## gas-phase ligand exchange Ni(acac)2 + Al(CH3)2Cl → Ni(acac)Cl + Al(acac)(CH3)2, acac: acetylacetonate
transition-state theory with Eckart tunneling on PW6B95-D3(BJ)//ωB97X-D3(BJ) results
remark: not checked against measurements; in ωB97M-V at 300 °C it's limited by collisions, so only an upper bound; a ground state's spin is unsure; overstated, as the saddle lies below the reactants
common logarithm of the high-pressure limiting rate coefficient in cm³ molecule⁻¹ s⁻¹ at 100 °C: -9.6
common logarithm of the high-pressure limiting rate coefficient in cm³ molecule⁻¹ s⁻¹ at 200 °C: -9.5
common logarithm of the high-pressure limiting rate coefficient in cm³ molecule⁻¹ s⁻¹ at 300 °C: -9.8
common logarithm of the high-pressure limiting rate coefficient in cm³ molecule⁻¹ s⁻¹ at 400 °C: -10.5

## reaction of MoH3Cl with H2 to form MoH4 and HCl in the gas phase
transition-state theory with Eckart tunneling on CCSD(T)//ωB97X-D3(BJ) results
remark: the same calculation in ωB97M-V missed its lab check on rates; its basis overbinds saddles with such heavy atoms, so the barrier is probably too low
common logarithm of the high-pressure limiting rate coefficient in cm³ molecule⁻¹ s⁻¹ at 100 °C: -30.0
common logarithm of the high-pressure limiting rate coefficient in cm³ molecule⁻¹ s⁻¹ at 200 °C: -25.6
common logarithm of the high-pressure limiting rate coefficient in cm³ molecule⁻¹ s⁻¹ at 300 °C: -22.8
common logarithm of the high-pressure limiting rate coefficient in cm³ molecule⁻¹ s⁻¹ at 400 °C: -20.9

## the gas-phase protolysis SiHCl3 + HBr → SiBrCl3 + H2
transition-state theory with Eckart tunneling on r²SCAN-D4//ωB97X-D3(BJ) results
remark: the same calculation in ωB97M-V missed its lab check on rates
common logarithm of the high-pressure limiting rate coefficient in cm³ molecule⁻¹ s⁻¹ at 100 °C: -34.8
common logarithm of the high-pressure limiting rate coefficient in cm³ molecule⁻¹ s⁻¹ at 200 °C: -30.2
common logarithm of the high-pressure limiting rate coefficient in cm³ molecule⁻¹ s⁻¹ at 300 °C: -27.2
common logarithm of the high-pressure limiting rate coefficient in cm³ molecule⁻¹ s⁻¹ at 400 °C: -25.0

## gas-phase ligand exchange Ru(Me-amd)2(CO)2 + SiH2I2 → Ru(Me-amd)I(CO)2 + SiH2IN(C(CH3)(NCH3))(CH3), Me-amd: N,N'-dimethylacetamidinate
transition-state theory with Eckart tunneling on ωB97M-V//ωB97X-D3(BJ) results
remark: not checked against measurements; overstated, as the saddle lies below the reactants
common logarithm of the high-pressure limiting rate coefficient in cm³ molecule⁻¹ s⁻¹ at 100 °C: -15.6
common logarithm of the high-pressure limiting rate coefficient in cm³ molecule⁻¹ s⁻¹ at 200 °C: -15.9
common logarithm of the high-pressure limiting rate coefficient in cm³ molecule⁻¹ s⁻¹ at 300 °C: -16.1
common logarithm of the high-pressure limiting rate coefficient in cm³ molecule⁻¹ s⁻¹ at 400 °C: -16.2

## ligand-exchange reaction SiH2(OCH3)2 + SiH4 → SiH3OCH3 + SiH3OCH3 in the gas phase
transition-state theory with Eckart tunneling on ωB97M-V//ωB97X-D3(BJ) results
remark: not checked against measurements; part of the path wasn't followed, so the barrier may be higher
common logarithm of the high-pressure limiting rate coefficient in cm³ molecule⁻¹ s⁻¹ at 100 °C: -28.8
common logarithm of the high-pressure limiting rate coefficient in cm³ molecule⁻¹ s⁻¹ at 200 °C: -25.6
common logarithm of the high-pressure limiting rate coefficient in cm³ molecule⁻¹ s⁻¹ at 300 °C: -23.4
common logarithm of the high-pressure limiting rate coefficient in cm³ molecule⁻¹ s⁻¹ at 400 °C: -21.9

## gas-phase ligand exchange Rh(EtCp)(CO)2 + AlH3 → RhH(CO)2 + AlH2(EtCp)
transition-state theory with Eckart tunneling on r²SCAN-D4//ωB97X-D3(BJ) results
remark: not checked against measurements
common logarithm of the high-pressure limiting rate coefficient in cm³ molecule⁻¹ s⁻¹ at 100 °C: -20.4
common logarithm of the high-pressure limiting rate coefficient in cm³ molecule⁻¹ s⁻¹ at 200 °C: -17.5
common logarithm of the high-pressure limiting rate coefficient in cm³ molecule⁻¹ s⁻¹ at 300 °C: -15.7
common logarithm of the high-pressure limiting rate coefficient in cm³ molecule⁻¹ s⁻¹ at 400 °C: -15.0

## the gas-phase abstraction SiH(CH3)3 + CF3 → SiH(CH2)(CH3)2 + CHF3
transition-state theory with Eckart tunneling on r²SCAN-D4//ωB97X-D3(BJ) results
common logarithm of the high-pressure limiting rate coefficient in cm³ molecule⁻¹ s⁻¹ at 100 °C: -16.1
common logarithm of the high-pressure limiting rate coefficient in cm³ molecule⁻¹ s⁻¹ at 200 °C: -15.8
common logarithm of the high-pressure limiting rate coefficient in cm³ molecule⁻¹ s⁻¹ at 300 °C: -15.4
common logarithm of the high-pressure limiting rate coefficient in cm³ molecule⁻¹ s⁻¹ at 400 °C: -15.2

## protolysis reaction MoF5(g) + (CH3)2NNH2(g) → Mo(CH3N(CH3)NH)F4(g) + HF(g)
transition-state theory with Eckart tunneling on PBE0-D3(BJ)//ωB97X-D3(BJ) results
remark: the same calculation in ωB97M-V missed its lab check on rates; overstated, as the saddle lies below the reactants
common logarithm of the high-pressure limiting rate coefficient in cm³ molecule⁻¹ s⁻¹ at 100 °C: -9.5
common logarithm of the high-pressure limiting rate coefficient in cm³ molecule⁻¹ s⁻¹ at 200 °C: -9.6
common logarithm of the high-pressure limiting rate coefficient in cm³ molecule⁻¹ s⁻¹ at 300 °C: -10.2
common logarithm of the high-pressure limiting rate coefficient in cm³ molecule⁻¹ s⁻¹ at 400 °C: -11.0